DFT results

At the r²SCAN+U level, Mn3SbP6O24 (No. 146) shows a manganese 3d density of states at the Fermi energy per eV per manganese atom of 0.098, an antimony 5s density of states at the Fermi energy per eV per antimony atom of 0.003, an antimony 5p density of states at the Fermi energy per eV per antimony atom of 0.003, a phosphorus 3p density of states at the Fermi energy per eV per phosphorus atom of 0.005 and an oxygen 2p density of states at the Fermi energy per eV per oxygen atom of 0.46. According to r2SCAN, La2MgZn16 (R3m) has a lanthanum 5d density of states at the Fermi energy per eV per lanthanum atom of 0.65, a lanthanum 4f density of states at the Fermi energy per eV per lanthanum atom of 0.078 and a zinc 3d density of states at the Fermi energy per eV per zinc atom of 0.005.